Calculated properties

DFT-PBEsol predicts that Mn3Pb (Pm-3m) (remark: not the ground state) has a density of electronic states g(E) within roughly 0.2 eV on either side of the Fermi level of 1.351 states/eV per atom, an avg. Fermi velocity vF of 1.511 10⁵ m/s, a spin polarisation in the vicinity of the Fermi level of -48.25 %, a polycrystalline shear modulus in the Voigt-Reuss-Hill approximation of 44.58 GPa, a Hill Young's modulus EH of 117.4 GPa and an elastic stiffness c11 of 123.3 GPa.
HSEsol predicts that Ti3SiB (Cmcm) has a mean atomic volume of 13.7 Å³/atom.
LC-ωPBE predicts that Ge3Si3N8 (R3) has a calculated lowest direct band-gap energy E_dir of 10.72 eV.
hybrid DFT (HSE06) gives cubic potassium hexabromotellurate(IV) (-2% uniaxial strain along [001]) an average electron effective mass of 0.40 m_e.
hybrid DFT (HSE06) predicts that CN (Pnnm) (at 4 GPa) has a calculated lowest direct band-gap energy E_dir of 6.181 eV and a reciprocal of the direction-averaged inverse hole effective mass of 0.610 m_e.
DFT (LDA) gives BaSrAgCuO4 (Pmmm) (+3.6% shear strain between [100] and [001]) a calculated band gap Eg of 0.00 eV.
DFT-PBEsol gives Cd2BiPO6 (Cmc21) a unit-cell parameter a of 8.550 Å, a cell parameter along the b axis of 11.30 Å, a lattice parameter c of 5.532 Å, a D_calc of 6.966 g/cm3 and an average nearest-neighbor distance of 1.889 Å.
DFT-PBEsol gives Hf3NbAl12 (Im-3m) a reflectance at 589 nm of 51.06 %, an index of refraction at 589 nm of 2.724, a k (589 nm) of 2.898, an index of refraction at 193 nm of 1.030 and a k (193 nm) of 2.689.